Computed values

r²SCAN gives Sm3TaO7 (space group Ama2) an optical dielectric constant of 4.34, a lowest zone-center optical phonon frequency of 52 cm⁻¹, a highest zone-centre phonon wavenumber with the longitudinal-optical (LO) correction of 859 cm⁻¹ and a mean infrared-active phonon frequency of 139 cm⁻¹.
r²SCAN gives SrCd2Sb2 (space group P-3m1) an optical dielectric constant of 12.92.
r²SCAN predicts that NaTaO3 (space group No. 160) has an optical dielectric constant of 4.57, a min. optical phonon freq. of 36 cm⁻¹, a highest zone-centre phonon wavenumber with the longitudinal-optical (LO) correction of 876 cm⁻¹ and a ν(Na) for oscillation in unison with its own images of 121 cm⁻¹.
r²SCAN gives CsCuMg2Te3 (space group No. 40) an optical dielectric constant of 5.81.
r²SCAN gives Na2HfF6 (space group No. 15) an optical dielectric constant of 2.17, a lowest zone-center optical phonon frequency of -23 cm⁻¹ and a highest zone-centre phonon wavenumber with the longitudinal-optical (LO) correction of 567 cm⁻¹.
r²SCAN gives elpasolite Cs2LiLuCl6 an optical dielectric constant of 2.89.
r²SCAN predicts that Na2Sr(CO3)2 (space group No. 1) has an optical dielectric constant of 2.47, a min. optical phonon freq. of 83 cm⁻¹, a highest zone-centre phonon wavenumber with the longitudinal-optical (LO) correction of 1570 cm⁻¹ and a dielectric factor 1/ε∞ − 1/ε0 in the Fröhlich coupling of 0.285.
r²SCAN gives BaTiB2O6 (space group No. 31) an optical dielectric constant of 3.37, a lowest zone-center optical phonon frequency of -20 cm⁻¹, a highest zone-centre phonon wavenumber with the longitudinal-optical (LO) correction of 1522 cm⁻¹ and an ionic contribution to the static dielectric constant of 8.3.